compound & space group & theory & result \\
\hline
double perovskite Ba$_{2}$O$_{6}$SbY & - & r2SCAN meta-GGA & highest ν$_{NQR}$(O) 1.21 MHz \\
cubic O$_{6}$RuSr$_{2}$Ta & Fm$\bar{3}$m, No. 225 & r2SCAN meta-GGA & highest ν$_{NQR}$(O) 0.854 MHz \\
hexagonal NaSbSn & P6$_{3}$mc, No. 186 & r2SCAN+rVV10 & highest ν$_{NQR}$(Sb) 32.8 MHz \\
cubic Ba$_{2}$O$_{6}$TiY & Fm$\bar{3}$m, No. 225 & r2SCAN meta-GGA & highest ν$_{NQR}$(O) 0.510 MHz \\
cubic MnO$_{6}$Sr$_{2}$Zr & Fm$\bar{3}$m, No. 225 & r2SCAN+U & highest ν$_{NQR}$(O) 1.02 MHz \\
Fr2LaAgBr6 & Fm-3m & r2SCAN+rVV10 & highest ν$_{NQR}$(Br) 35.8 MHz \\
LiYPt2Ge2 & P-3m1 & r2SCAN meta-GGA & highest ν$_{NQR}$(Ge) 8.51 MHz \\
Li2Ca7TlN2 & Cmmm & r2SCAN meta-GGA & highest ν$_{NQR}$(N) 0.268 MHz \\